DFT results

| Crystal | Space group | System | Theory | Remark | E$_{form}$ [eV] |
|---|---|---|---|---|---|
| Na$_2$HgBr$_4$ | Cmmm | neutral mercury vacancy, 28-atom cell, chemical potentials of the pure elements | AM05 | doubtful: it includes the strain energy of another functional's geometry | 3.14 |
| arsenic tritelluride | - | neutral arsenic on the tellurium site (6-fold site) in a sheet, supercell of 35 atoms, under arsenic-rich conditions | WC | doubtful: it includes the strain energy of another functional's geometry | 1.30 |